DFT results

Compound & Space group & System & Method & Remark & E_form [eV] \\
\hline
monoclinic Y8P3S4 & C2/m, No. 12 & neutral vacancy on the Y sublattice (next to 2 P and 3 S), 30-site supercell, all Δμ = 0 relative to the elemental phases & r²SCAN & - & 2.7 \\
Nb2RhAl3 & P63/mmc & neutral Nb vacancy, 36-atom cell, from the pure elements & r²SCAN & - & 3.6 \\
trigonal GaInCaF6 & P312, No. 149 & neutral H interstitial, 27-site supercell, all Δμ = 0 relative to the elemental phases & r2SCAN+rVV10 & - & 1.4 \\
tetragonal RuMnYC2 & I-4m2, No. 119 & neutral vacancy on the Mn sublattice, 25-site supercell, all Δμ = 0 relative to the elemental phases & PBEsol & - & 0.7 \\
tetragonal PdPt9Hf2 & P4/mmm, No. 123 & neutral vacancy on the Pt sublattice (site 3 of 4), 24-site supercell, all Δμ = 0 relative to the elemental phases & PBEsol & doubtful & 2.2 \\
Sc2RhZn & Fm-3m & neutral Rh vacancy, 32-atom cell, from the pure elements & HSE06 & doubtful: it includes the strain energy of another functional's geometry & 3.0 \\
tetragonal CoY2LaSr & P4/mmm, No. 123 & neutral antisite Y on the Sr sublattice, 30-site supercell, all Δμ = 0 relative to the elemental phases & MACE-MPA-0 (machine-learned potential) & - & 0.1 \\
YTaN2O & Pmc21 & neutral O vacancy, 40-atom cell, from the pure elements & SevenNet-0 (machine-learned potential) & - & 4.5 \\
orthorhombic Zn2CdMgSe4 & Pmm2, No. 25 & neutral Se interstitial, 32-site supercell, all Δμ = 0 relative to the elemental phases & LDA & doubtful: it includes the strain energy of another functional's geometry & 1.2 \\
orthorhombic Al2In5Sb7 & Imm2, No. 44 & neutral vacancy on the Sb sublattice (site 1 of 4), 28-site supercell, all Δμ = 0 relative to the elemental phases & SG4 & doubtful: it includes the strain energy of another functional's geometry & 2.4 \\
orthorhombic Al4PtCoRu2 & Cmmm, No. 65 & neutral vacancy on the Co sublattice, 32-site supercell, all Δμ = 0 relative to the elemental phases & r2SCAN+rVV10 & - & 1.4 \\
monoclinic Bi3ScS6 & P21/m, No. 11 & neutral vacancy on the Sc sublattice, 40-site supercell, all Δμ = 0 relative to the elemental phases & HSE06 & doubtful: it includes the strain energy of another functional's geometry & 8.1 \\